DFT results

Crystal	Symmetry	Functional	R2SCAN gap without the coupling [eV]
orthorhombic CsSc₃F₁₀	Pmma	r²SCAN	6.28
KMgScS3	P21/m	r²SCAN	2.55
C20H16Br2	P-1	r²SCAN	3.23
Rb2Ca(SeO3)2	R-3m	r²SCAN	4.27
cubic Fr₂KScBr₆	Fm-3m	r²SCAN	3.71
cubic TaNiGa	F-43m	r²SCAN	0.54
triclinic Tl₂PbSnF₆	P1	r²SCAN	3.23
monoclinic C₆H₁₁N₉O₁₀	P2₁	r²SCAN	2.54